Simulation summary

Formula  Symmetry  Theory  ΔEf [eV/atom]
GaSc₂P₃  P6̄m2  PET-OMat-S (machine-learned potential)  -0.83